{"formula": "Cl* on Si-terminated NiSi2(111) pre-covered with 5.2 Cl nm⁻²", "case": "1.15 nm² surface supercell", "xc": "rev-vdW-DF2", "shortest bond from adsorbate Cl to surface Si [Å]": 2.08}